Calculated properties

| compound | space group | case | functional | result |
|---|---|---|---|---|
| BaThV₂O₆ (barium thorium vanadium oxide) | P2₁/m | - | r2SCAN+U | volume 12.5 Å³/atom |
| Zn16Zr15TiN32 | Pm | - | r2SCAN, for one domain at 0 K | size of the longitudinal piezoelectric coefficient d along c 38.2 pC/N |
| MnCoB₂ (manganese cobalt boride) | Pmc2₁ | - | r2SCAN | calculated band gap 0.00 eV |
| Ti₃VAl₂N₂ (titanium vanadium aluminum nitride) | P3m1 | spin-orbit: if heavy | phonons alone in r2SCAN, at 300 K | phonon-limited resistivity at 300 K in r2SCAN, with any correction for spin-orbit coupling 31.77 μΩ cm; mean free path of electrons at 300 K in r2SCAN, with any correction for spin-orbit coupling 5.5 nm |